Computed values

Calculations on Mg4SeTe3 (space group I-42m, #121) (+1.6% (001) biaxial strain) with GGA-PBEsol (remark: without LO-TO splitting) yield an ω_max(Γ) of 282 cm^-1.

Calculations on ScTlSnBr6 (space group P312, #149) (uniaxial [1-100] strain of -0.75%) with r2SCAN meta-GGA (remark: without LO-TO splitting) yield an ω_max(Γ) of 227 cm^-1.

Calculations on Cs3KAu2AsP (space group Pm) (+1% biaxial strain in the (001) plane) with GGA-PBEsol (remark: without LO-TO splitting) yield an ω_max(Γ) of 295 cm^-1.

Calculations on HgAlSe (space group P-6m2, #187) with MACE-MPA-0 (machine-learned potential) (remark: without LO-TO splitting) yield an ω_max(Γ) of 366 cm^-1.